## tetragonal Br1 F4 Na5 in I4/m, tetragonal
hybrid DFT (HSE06) results
electron effective mass m*: 0.49 m0

## monoclinic Au2 In2 S3 Se1 in Cm, monoclinic
WC results
electron effective mass m*: 0.57 m0